First-principles data

We ran PET-OMAD-S+D3(BJ) (machine-learned potential) on H2SO4 (C2/c) (3 GPa) and found that its lowest zone-centre optic mode frequency (negative when imaginary) is 62.37 1/cm.

We ran rev-vdW-DF2 on SrAlGaPo4 (I222) and found that its formation energy is -0.58 eV atom⁻¹.

We ran LDA on LuAuSi (P63/mmc) (on the lattice of LaAuSi) and found that its DOS within ~0.2 eV of EF is 0.458 states/eV per atom.

We ran r²SCAN on vacancy-ordered double perovskite Rb2PdCl6 and found that its unit-cell edge length a is 9.941 angstrom, its crystallographic density Dx is 3.314 g cm⁻³ and its mean nearest-neighbour (NN) spacing is 2.595 angstrom. Measurements on it find a = 9.87 Å (cubic).

We ran r²SCAN on CsClF6 (R-3m) (uniaxial [11-20] strain of -2%) and found that its calculated minimum vertical band gap is 3.596 eV.

When TaV2C2 (R-3m) (fixed HfV2C2 cell) is calculated with r²SCAN (remark: without LO-TO splitting), the highest-frequency Γ mode without LO–TO splitting is 602 1/cm.

We ran BEEF-vdW on LaCdGa2Al (I-4m2) and found that its formation energy is -0.42 eV atom⁻¹.

We ran PET-OMat-S (machine-learned potential) on CaMg2Al2 (I4/mmm) (remark: doubtful: the cell is unstable against strain in DFT) and found that its elastic tensor component C11 is 33.46 GPa, its elastic tensor component C12 is 51.17 GPa, its elastic tensor component C13 is 28.30 GPa, its elastic tensor component C33 is 82.10 GPa and its elastic tensor component C44 is 30.10 GPa.